DFT results

[HSE12s] CsRb2P in Fm-3m: bulk modulus = 16 GPa
[HSE06] trigonal ZnSnSe in P3m1: bulk modulus = 51 GPa
[PBEsol] cubic CaCdAl₄ in F4̄3m: bulk modulus = 59 GPa
[PET-OMAD-S (machine-learned potential)] trigonal CaMg₂Sb₂ in P3̄m1: bulk modulus = 40 GPa
[PET-OMAD-S+D3(BJ) (machine-learned potential)] hexagonal TiSiC₂ in P6₃mc: bulk modulus = 187 GPa
[HSE06] rhombohedral BaPdCdGa in R3m: bulk modulus = 45 GPa
[PBEsol] NiSn2 in Fm-3m: bulk modulus = 95 GPa
[PBEsol] hexagonal Ti₃Mo₃Ge₂Si in P6̄2m: bulk modulus = 188 GPa
[BEEF-vdW] rhombohedral Ba₂AuAs in R3̄m: bulk modulus = 22 GPa
[MACE-MPA-0 (machine-learned potential)] tetragonal Ag₂Cu₂TiS₄ in I4̄2m: bulk modulus = 54 GPa
[PET-MAD-S 1.6 (machine-learned potential)] monoclinic ordered Hf₀.₅Zr₁.₅Ge₀.₅Si₀.₅ in C2: bulk modulus = 114 GPa
[HSE06] cubic TiNi₂Si in Fm3̄m: bulk modulus = 208 GPa